Crystal; Symmetry; Case; Functional; Remark; Result
4H-carborundum; -; Ni replacing C, on the 2a site with 4 Si neighbours at a mean 1.89 Å; DD-RSH-CAM; this method missed its lab check; highest stable charge 2 e
tetragonal barium metatitanate; P4mm; interstitial P; r2SCAN with HSE06 band edges; "the perfect host is probably unstable at 0 K; a lower state may be missing; a further charge may be stable"; highest stable charge 5 e
ordered In0.125Al0.875N; Cm; interstitial Cl, an ordered alloy; r2SCAN with HSE06 band edges; a lower state may be missing; "highest stable charge 1 e; lowest stable charge -1 e"
2H-tungsten(IV) sulfide; P6_3/mmc; vanadium replacing W; DD-RSH-CAM; this method missed its lab check; "highest stable charge 0.00 e; lowest stable charge -1 e"
ZnInGaO4; R3m; Au on Zn's site; HSE06 hybrid DFT; -; "highest stable charge 2 e; lowest stable charge -1 e"
Pb2ZrTiO6; R3m; Ce on Pb's site, on the 3a site with 9 O neighbours at a mean 2.77 Å; HSE06 hybrid DFT; "a further charge may be stable; not checked against measurements"; "highest stable charge 2 e; lowest stable charge 0.00 e"
wurtzite GaN; P63mc; Cu on Ga's site; DD-RSH-CAM; this method missed its lab check; "highest stable charge 1 e; lowest stable charge -1 e"
B-ditantalum pentoxide; -; interstitial Fe; DD-RSH-CAM; "a lower state may be missing; a further charge may be stable; the carriers may be the host's own; a charge may not be stable; this method missed its lab check"; highest stable charge 6 e
GeAsSe; Pnna; H replacing Se; HSE06 hybrid DFT; this method missed its lab check; "highest stable charge 1 e; lowest stable charge -1 e"
diarsenic triselenide; C2/m; Ge replacing As, on the 4i site with 6 Se neighbours at a mean 2.68 Å; r2SCAN+rVV10 with HSE06 band edges; this method missed its lab check; "highest stable charge 1 e; lowest stable charge -1 e"
sphalerite-type cadmium(II) telluride; -; Pt replacing Cd; DD-RSH-CAM; -; highest stable charge 1 e
ordered Sc0.125Al0.875N; Cm; Ta replacing Al, an ordered alloy, on the 2a site with 4 N neighbours at a mean 1.91 Å; HSE06 hybrid DFT; -; highest stable charge 2 e